cryolite-type AlNa₃H₆ / DFT (r2SCAN) / slope of Eg versus pressure: 136 meV/GPa / calculated volume deformation potential of the band gap aV: -4.51 eV / calculated derivative of the smallest direct gap with respect to ln V: -4.51 eV / bulk modulus under hydrostatic loading: 33.2 GPa
Be₅Te₃Se₂ (space group #119) / DFT (r2SCAN) / slope of Eg versus pressure: -41.6 meV/GPa / calculated volume deformation potential of the band gap aV: 2.76 eV / calculated derivative of the smallest direct gap with respect to ln V: 2.73 eV / bulk modulus under hydrostatic loading: 66.3 GPa
Sr2HfO4 (space group P42/ncm) / DFT (r2SCAN) / slope of Eg versus pressure: 10.8 meV/GPa / calculated volume deformation potential of the band gap aV: -1.39 eV / calculated derivative of the smallest direct gap with respect to ln V: -1.05 eV / bulk modulus under hydrostatic loading: 130 GPa
Ni₂TiMgSb₂ (space group #122) / DFT (r2SCAN) / slope of Eg versus pressure: 1.3 meV/GPa / calculated volume deformation potential of the band gap aV: -0.15 eV / calculated derivative of the smallest direct gap with respect to ln V: -0.15 eV / bulk modulus under hydrostatic loading: 116 GPa
LiSrSb (space group Pnma) / r2SCAN+rVV10 / slope of Eg versus pressure: -52.1 meV/GPa / calculated volume deformation potential of the band gap aV: 1.92 eV / calculated derivative of the smallest direct gap with respect to ln V: 1.92 eV / bulk modulus under hydrostatic loading: 36.8 GPa
AgCeKS₃ (space group #63) / r2SCAN+rVV10 / slope of Eg versus pressure: 33.7 meV/GPa / calculated volume deformation potential of the band gap aV: -1.08 eV / calculated derivative of the smallest direct gap with respect to ln V: -1.12 eV / bulk modulus under hydrostatic loading: 32.0 GPa
Mg₂Si₂AsP₃ (space group #5) / DFT (r2SCAN) / slope of Eg versus pressure: -42.1 meV/GPa / calculated volume deformation potential of the band gap aV: 3.15 eV / calculated derivative of the smallest direct gap with respect to ln V: 3.15 eV / bulk modulus under hydrostatic loading: 74.7 GPa
V₂AlScO₆ (space group #1) / r2SCAN+U / slope of Eg versus pressure: -8.0 meV/GPa / calculated volume deformation potential of the band gap aV: 1.74 eV / calculated derivative of the smallest direct gap with respect to ln V: 1.72 eV / volume scaling exponent of the magnetic moment: 0.15 / bulk modulus under hydrostatic loading: 218 GPa